{"compound": "BiPTa2O4Se4", "space_group": "Cm, No. 8", "method": "DFT (PBEsol)", "mean separation ⟨d⟩ between bismuth and its 6 closest neighbors [angstrom]": 2.675, "mean separation ⟨d⟩ between phosphorus and its 6 closest neighbors [angstrom]": 2.620}
{"compound": "Ba2BiPbO6", "space_group": "C2/m", "method": "r2SCAN meta-GGA", "mean separation ⟨d⟩ between bismuth and its 6 closest neighbors [angstrom]": 2.169, "mean separation ⟨d⟩ between lead and its 6 closest neighbors [angstrom]": 2.199}
{"compound": "LiBi8InTe14", "space_group": "P2/m, No. 10", "method": "PBE+D3(BJ)", "mean separation ⟨d⟩ between bismuth and its 6 closest neighbors [angstrom]": 3.154}
{"compound": "SnGeBi4Te8", "space_group": "Cm, No. 8", "method": "PBE+D3(BJ)", "mean separation ⟨d⟩ between bismuth and its 6 closest neighbors [angstrom]": 3.153}
{"compound": "BiSbNb2Cl16", "space_group": "C2, No. 5", "method": "PBE+D3(BJ)", "mean separation ⟨d⟩ between bismuth and its 6 closest neighbors [angstrom]": 2.768, "mean separation ⟨d⟩ between antimony and its 6 closest neighbors [angstrom]": 2.707}
{"compound": "ScBiSb2Se3Te3", "space_group": "Pm, No. 6", "method": "DFT (PBE)", "mean separation ⟨d⟩ between bismuth and its 6 closest neighbors [angstrom]": 3.079, "mean separation ⟨d⟩ between scandium and its 6 closest neighbors [angstrom]": 2.872}
{"compound": "BiAsSb2Se3Te3", "space_group": "Pm, No. 6", "method": "PBE+D3(BJ)", "mean separation ⟨d⟩ between bismuth and its 6 closest neighbors [angstrom]": 2.982, "mean separation ⟨d⟩ between arsenic and its 6 closest neighbors [angstrom]": 2.835}
{"compound": "monoclinic BaBiO3", "space_group": "C2/m, No. 12", "method": "r2SCAN meta-GGA", "mean separation ⟨d⟩ between bismuth and its 6 closest neighbors [angstrom]": 2.216}